Simulation summary

Compound  Functional  Remark  Rate per path of descending the step by exchange (25 °C) [s⁻¹]  Rate per path of descending the step by exchange (100 °C) [s⁻¹]  Rate per path of descending the step by exchange (250 °C) [s⁻¹]  Rate per path of descending the step by exchange (400 °C) [s⁻¹]
single platinum adatom at the B-type step edge, with its triangular microfacet, on ruthenium (0001)  transition-state theory on RPBE with PBEsol's prefactor  the same calculation in r2SCAN+rVV10 missed its lab check on barriers; the prefactor is assumed, and may be tenfold off  0.0022  2.3  6000  470000
single zirconium adatom at a close-packed step of Rh(100)  transition-state theory on PBEsol  the same calculation in r2SCAN+rVV10 missed its lab check on barriers; the prefactor is assumed, and may be tenfold off  9.3e-05  0.18  1000  120000
single tantalum adatom at a close-packed step of Cu(100)  transition-state theory on RPBE with r²SCAN+rVV10's prefactor  the same calculation in r2SCAN+rVV10 missed its lab check on barriers; the adatom is metastable, as it's lower once it enters or rearranges the surface; functionals disagree on its spin; the prefactor is assumed, and may be tenfold off  7.7e+08  3.8e+09  2.3e+10  6.4e+10